DFT results

formula  space group  method  remark  result
Gd2Ag2In  P4/mbm  HSE06  -  average volume per atom 25 Å³/atom
Mn4C2PSe  No. 187  LDA  doubtful: it includes the strain energy of another functional's geometry  heat of formation -0.1 eV atom⁻¹